Simulation summary

carbon (C) (No. 227), As–vacancy pair (As_C–V_C), spin-polarized, total moment 2 μB at charge state +1 and 1 μB at charge state 0
functional: r2SCAN
remark: such energies were too low in their lab check
vertical optical transition energy for electron ionization at q = 0: 4.18 eV
vertical emission energy for radiative capture of a hole by the defect in charge state 0: 0.18 eV

monoclinic zirconia, substitutional Se on the O site (Se_O), O site with 3 Zr ligands, mean bond length 2.09 Å, net spin moment 0 μB when the charge is +8 and 1 μB when it is +7
functional: DD-r²SCAN
remark: it has rearranged away from the named sites; one charge is never the lowest (negative U); an unsure charge correction; the host also self-traps holes; such values missed their lab check
E_abs for hole photoemission to the valence band from q = +8 (vertical): 3.67 eV

alpha-quartz silica, substitutional Tc on the Si site (Tc_Si), total spin moment of 3 μB in the -2 charge state and 4 μB in the -3 charge state, with a metastable structure in the -2 charge state
functional: HISS
remark: an unsure charge correction; such values missed their lab check
vertical optical transition energy for electron ionization at q = -3: 2.60 eV
vertical emission energy for radiative capture of a hole by the defect in charge state -3: 6.37 eV

rutile GeO2 (P42/mnm), As on Ge's site, net spin 1 μB at charge 0 and 0 μB at charge -1
functional: HSE06
remark: one charge is never the lowest (negative U); such energies were too low in their lab check
vertical optical transition energy for electron ionization at q = -1: 1.52 eV
vertical emission energy for radiative capture of a hole by the defect in charge state -1: 2.25 eV

4H-SiC (P63mc), Si on C's site next to a vacancy of C, on the quasi-cubic site of C and the quasi-cubic site of C, net spin 1 μB at charge -1 and 0 μB at charge -2
functional: HISS
remark: the same atoms are lower as another defect; it has rearranged away from the named sites; such values missed their lab check
vertical optical transition energy for electron ionization at q = -2: 1.21 eV
vertical emission energy for radiative capture of a hole by the defect in charge state -2: 2.47 eV

bixbyite indium oxide (No. 206), Ti–vacancy complex (Ti_In–V_O), In site type: 6 × O at mean 2.19 Å, spin polarization 1 μB at q = +2 and 0 μB at q = +1, metastable minimum used for q = +1
functional: HISS
remark: a lower state was found; one charge is never the lowest (negative U); the pair isn't bound at some charges; such values missed their lab check
vertical optical transition energy for electron ionization at q = +1: 1.21 eV

HfO2 (Pca21), Zr on Hf's site, net spin 0 μB at charge 0 and 1 μB at charge -1
functional: HISS
remark: such values missed their lab check
vertical optical transition energy for electron ionization at q = -1: 1.60 eV
vertical emission energy for radiative capture of a hole by the defect in charge state -1: 5.37 eV

alpha-Al2O3 (R-3c), Ni on Al's site, net spin 2 μB at charge -1 and 1 μB at charge -2
functional: DD-r²SCAN
remark: such values missed their lab check
vertical optical transition energy for electron ionization at q = -2: 3.10 eV
vertical emission energy for radiative capture of a hole by the defect in charge state -2: 7.04 eV
E_abs for hole photoemission to the valence band from q = -1 (vertical): 10.12 eV

anatase (titanium dioxide), substitutional Mg on the Ti site (Mg_Ti), spin-polarized, total moment 2 μB at charge state +2 and 1 μB at charge state +1
functional: HSE06
remark: the same atoms are lower as another defect; the host also self-traps holes; such energies were too low in their lab check
E_abs for hole photoemission to the valence band from q = +2 (vertical): 2.03 eV

zinc telluride (ZnTe) (No. 216), H interstitial (H_i), spin-polarized, total moment 1 μB at charge state 0 and 0 μB at charge state -1
functional: DD-r²SCAN
remark: one charge is never the lowest (negative U); such values missed their lab check
E_abs for hole photoemission to the valence band from q = 0 (vertical): 2.49 eV

wurtzite aluminum nitride, Ca–H complex (Ca_Al–H_i), total spin moment of 0 μB in the 0 charge state and 1 μB in the -1 charge state, with a metastable structure in the -1 charge state
functional: DD-r²SCAN
remark: one charge is never the lowest (negative U); such values missed their lab check
vertical optical transition energy for electron ionization at q = -1: 4.34 eV
vertical emission energy for radiative capture of a hole by the defect in charge state -1: 2.31 eV